DFT results

| Formula | Case | Functional | Remark | Polarization reversal barrier [meV per formula unit] | ΔE between final and initial polarization states, E_final − E_initial, with dopants kept on their original sites [meV per formula unit] | Ps along c (ΔP/2) [μC cm⁻²] |
|---|---|---|---|---|---|---|
| Hf0.5Zr0.5O2:(Y,Ta) in the polar Pca2₁ phase, on 6.25% and 6.25% of cation sites respectively | zero external stress, single Hf14Zr14Y2Ta2O64 SQS cell, concerted ferroelectric switching via tetragonal geometry | DFT-PBEsol | not checked against measurements | 50.7 | -3.8 | 53.7 |
| wurtzite GaN with 16.7% Mg and 16.7% Zr on the cation sublattice | no applied stress, one quasirandom Ga32Mg8Zr8N48 supercell, single-domain homogeneous reversal by way of the h-BN-type structure | DFT (LDA) | not checked against measurements | 215.2 | -1.8 | 120.6 |